{"compound": "orthorhombic Mo5CoPd3Pt", "space_group": "Pmm2", "method": "DFT-HSE06", "ΔHf [eV/atom]": 0.0}
{"compound": "monoclinic C10H10Br4N2Pt", "space_group": "C2/m", "system": "on the lattice of C10H10Cl4N2Pt", "method": "r2SCAN+D3(BJ)", "electron effective mass m* [m_e]": 2.39}
{"compound": "tetragonal CeYAu4In2", "space_group": "P4/mmm", "method": "MACE-MPA-0 (machine-learned potential)", "ΔHf [eV/atom]": -0.7}
{"compound": "L12 PtNi3", "space_group": "Pm-3m", "system": "-1.5% uniaxial strain along [110]", "method": "PBEsol+DMFT", "largest long-lived d-shell local moment in the paramagnetic state [μ_B]": 0.301, "maximum instantaneous local moment of a d shell [μ_B]": 1.053, "quasi-particle mass in units of the bare band mass": 1.923}
{"compound": "tetragonal ordered Hf0.5Ti0.5Zr2Sn2", "space_group": "P4/m", "method": "PET-OMat-S (machine-learned potential)", "frequency of the lowest Γ-point optical mode (negative values denote imaginary frequencies) [cm-1]": 73.13}
{"compound": "keatite (silica)", "space_group": "P43212", "system": "+1.5% uniaxial strain along [001], other dimensions held", "method": "DFT-HSE06", "theoretical E_gap [eV]": 7.5, "expt.": "unstrained SiO2 (amorphous, fused silica): band gap = 9.0 eV (298 K)"}
{"compound": "trigonal CsYMnCl6", "space_group": "P-31m", "method": "PBEsol+DMFT", "theoretical E_gap [eV]": 2.4}
{"compound": "rhombohedral Mn3Sn2Se2", "space_group": "R-3m", "system": "no spin", "method": "WC", "remark": "doubtful: it includes the strain energy of another functional's geometry", "E − EFM (FM-initialized reference) [meV per Mn atom]": 491.6}
{"compound": "monoclinic InHfTi2N4", "space_group": "P2/m", "method": "DFT-PBEsol", "density of states N(E) averaged over approximately EF ± 0.2 eV [states/eV per atom]": 0.464}
{"compound": "monoclinic Cu2NiSnO4", "space_group": "P2/m", "system": "spins up-down-up-down", "method": "DFT-r2SCAN", "total magnetic moment per atom [μ_B/atom]": 0.0}
{"compound": "orthorhombic CdSnSSe", "space_group": "Pmm2", "method": "rVV10", "ΔHf [eV/atom]": -0.4}
{"compound": "tetragonal Zr6TiV3Ag2", "space_group": "I4mm", "method": "DFT-PBEsol", "remark": "doubtful", "total magnetic moment per atom [μ_B/atom]": 0.0}
{"compound": "hexagonal CsTaCl3", "space_group": "P63/mmc", "method": "MACE-MPA-0 (machine-learned potential)", "cell volume per atom [Å³/atom]": 28}
{"compound": "KSrAs", "space_group": "P4/nmm", "method": "DFT-PBEsol", "electron effective mass m* [m_e]": 0.22}
{"compound": "monoclinic ordered Mg0.75Zn0.25Se0.75Te0.25", "space_group": "Pm", "method": "DFT-r2SCAN", "cell volume per atom [Å³/atom]": 27}
{"compound": "Zr2MoGe2", "space_group": "P4/mbm", "method": "DFT-r2SCAN", "bulk modulus [GPa]": 162}